DFT results

Within PBEsol, GaIn6ScN8 [No. 156] is found to have a bulk modulus B_0 of 141 GPa. Within PET-OMat-S (machine-learned potential), Ba4P2IBr [No. 10] is found to have a bulk modulus B_0 of 24 GPa.